Computed values

[r2SCAN] Pt3Ag2 [R-3m, #166]: formation energy = -0.04 eV per atom
[PBE0] Ba16Hf7WO32 [P4/mmm, #123]: formation energy = -3.15 eV per atom
[r2SCAN] Sc2Ni2Ge [C2/c]: formation energy = -0.67 eV per atom
[r2SCAN] KNaLaNbO5 [P4/nmm, #129]: formation energy = -2.93 eV per atom
[r²SCAN+rVV10] Er4BTe3 [Cmmm, #65]: formation energy = -1.28 eV per atom
[r2SCAN] CuHgInTe3 [Cm]: formation energy = -0.31 eV per atom
[r2SCAN] Gd2Co7B3 [P6/mmm, #191]: formation energy = -0.29 eV per atom
[HSE06+D3] BiSbTe3 [R3m, #160]: formation energy = -0.19 eV per atom